First-principles data

Q: What does HSE give for MoS6V3 [P6_322]?
A: The calculated electronic band gap is 0.6 eV.

Task: estimate the r²SCAN result for BaPtSn2 [Cmcm].
Answer: unscreened plasma frequency 3.86 eV, vF,rms 6.45 ×10⁵ m/s, ρλ 22.3 ×10⁻¹⁶ Ω m², min. plasma freq. 2.86 eV, plasma frequency along the direction where it is highest 4.40 eV and ρλ along the most favorable axis 16.7 ×10⁻¹⁶ Ω m²

Q: What does HSE give for F12LaMg3Rb2 [R-3m]?
A: The calculated electronic band gap is 0.2 eV.

Task: estimate the r²SCAN+rVV10 result for C13H14MnNO3 [C2].
Answer: EFG Vzz (N) -9.01 ×10²¹ V/m², EFG asymmetry parameter η at the N site 0.08, absolute value of the nuclear quadrupole coupling constant of nitrogen 4.45 MHz, highest NQR transition frequency for N 3.43 MHz, EFG Vzz (Mn) 6.55 ×10²¹ V/m² and EFG asymmetry parameter η at the Mn site 0.25

Task: estimate the r²SCAN result for inverse Heusler AlCuFe2.
Answer: unscreened plasma frequency 6.76 eV, vF,rms 6.70 ×10⁵ m/s, ρλ 8.77 ×10⁻¹⁶ Ω m² and current spin polarisation P 69 %

Q: What does r²SCAN give for AlFe2Ni [Immm]?
A: The density of states at the Fermi energy is 0.52 per eV per atom.

Q: What does r²SCAN give for AlRuTaV [F-43m]?
A: The average partial charge on tantalum by Bader partitioning is 0.75 e, the average partial charge on vanadium by Bader partitioning is 0.50 e, the average partial charge on ruthenium by Bader partitioning is -2.47 e and the average partial charge on aluminum by Bader partitioning is 1.23 e.

Q: What does r²SCAN give for BaMoN3 [C2/m]?
A: The average partial charge on barium by Bader partitioning is 1.51 e, the average partial charge on molybdenum by Bader partitioning is 2.19 e and the average partial charge on nitrogen by Bader partitioning is -1.23 e.

Q: What does r²SCAN give for Au12La2Pd5 [R-3m]?
A: The ρλ product along the least favorable axis is 20.9 ×10⁻¹⁶ Ω m².

Task: estimate the r²SCAN result for Cu2S8Tl2Zr3 [C2/m].
Answer: V/N 23 Å^3/atom

Task: estimate the r²SCAN+U result for F6NaTiTl2 [I4/mmm].
Answer: V/N 15 Å^3/atom

Task: estimate the r²SCAN result for the 193Ir Mössbauer spectrum of Al2Cu2IrPdTi2 [P-4m2].
Answer: Ir IS vs. Ir metal 1.44 mm/s

Q: What does r²SCAN+rVV10 give for Au4Ba2GeSb3 [P-4m2]?
A: The density of states at the Fermi energy is 0.31 per eV per atom.

Q: What does r²SCAN+rVV10 give for C16H4N2S2F6 [P-1]?
A: The formation energy is -0.3 eV/atom.

Task: estimate the r²SCAN result for F8LuNaZn2 [I422].
Answer: EFG Vzz (F) 5.63 ×10²¹ V/m² and EFG asymmetry parameter η at the F site 0.36

Task: estimate the r²SCAN result for NbNiZn [P6_3/mmc] (remark: metallic, and in good metals electrons carry most of the heat).
Answer: B/G 2.17, longitudinal wave velocity 5.76 km s⁻¹, transverse sound velocity 3.07 km s⁻¹, Debye-averaged speed of sound 3.43 km s⁻¹, Debye temperature TD 427 K and amorphous limit of the lattice thermal conductivity 1.2 W/(m·K)

Q: What does r²SCAN+U give for GaMoO6Zr [P4_2nm]?
A: The energy separation to the next valence band of the same spin is 0.69 eV.

Q: What does r²SCAN+rVV10 give for Cl6Fr2NaSc [Fm-3m]?
A: The formation energy is -2.5 eV/atom.

Task: estimate the r²SCAN result for the 119Sn Mössbauer spectrum of La2Ni2Sn3 [Cmcm].
Answer: average isomer shift relative to CaSnO3 or SnO2 1.89 mm/s

Task: estimate the r²SCAN result for O6Rh2SnTl2 [C2/m].
Answer: average electron effective mass 0.57 m0

Task: estimate the r²SCAN result for layered perovskite BaIn2La2O7.
Answer: In 5s PDOS per atom integrated over occupied states 0.5, mean energy of the filled indium 5s states measured from the valence band edge -4.91 eV, In 5p PDOS per atom integrated over occupied states 0.7, mean energy of the filled indium 5p states measured from the valence band edge -2.89 eV, O 2p PDOS per atom integrated over occupied states 4.9 and mean energy of the filled oxygen 2p states measured from the valence band edge -1.59 eV

Task: estimate the r²SCAN result for the 193Ir Mössbauer spectrum of Ir5Mn [Cm].
Answer: average Mössbauer isomer shift (IS) referenced to iridium metal 0.17 mm/s

Q: What does r²SCAN give for La3CoCu2 [Pnma]?
A: The Co–Cu nearest-neighbor distance is 2.51 Å, the La–Co nearest-neighbor distance is 2.86 Å and the La–Cu nearest-neighbor distance is 2.88 Å.

Task: estimate the r²SCAN+rVV10 result for C4H2KN5O6 [P2_1/c].
Answer: electron m* at 2° relative to [101] 3.2 m0, electron effective mass along the b axis 17 m0 and conduction-band effective mass at 24° from the a axis 19 m0

Task: estimate the r²SCAN result for K2HfSi3O9 [P63/m].
Answer: atomization energy per atom with SOC 6.23 eV/atom

Q: What does r²SCAN give for Au3Sn3Sb [P21/m]?
A: The density of states at the Fermi energy is 0.37 per eV per atom.

Task: estimate the r²SCAN result for BaLaPd2Ga2 [P-3m1].
Answer: density of states at the Fermi energy 0.64 per eV per atom

Q: What does r²SCAN+U give for Ba3Hf2MoO9 [C2/m]?
A: The O 2p PDOS per atom integrated over occupied states is 5.1 and the mean energy of the filled oxygen 2p states measured from the valence band edge is -3.25 eV.

Q: What does r²SCAN give for AlAuYZn2 [Imm2]?
A: The interband ε2 at 0.5 eV is 47, the interband ε2 at 0.75 eV is 35, the interband ε2 at 1 eV is 34, the interband ε2 at 1.25 eV is 23, the interband ε2 at 1.5 eV is 16 and the interband ε2 at 2 eV is 11.

Task: estimate the r²SCAN result for Nb3AsTe3 [P63/m].
Answer: mean Nb Bader volume 15.5 Å3, mean As Bader volume 22.1 Å3 and mean Te Bader volume 32.4 Å3

Q: What does r²SCAN+rVV10 give for C8H4N8 [P21]?
A: The C 2p PDOS per atom integrated over occupied states is 2.7, the mean energy of the filled carbon 2p states measured from the valence band edge is -4.96 eV, the H 1s PDOS per atom integrated over occupied states is 0.7, the mean energy of the filled hydrogen 1s states measured from the valence band edge is -5.46 eV, the N 2p PDOS per atom integrated over occupied states is 3.1 and the mean energy of the filled nitrogen 2p states measured from the valence band edge is -4.53 eV.

Task: estimate the r²SCAN result for Ni17Sc2 [R-3m].
Answer: density of states at the Fermi energy 1.09 per eV per atom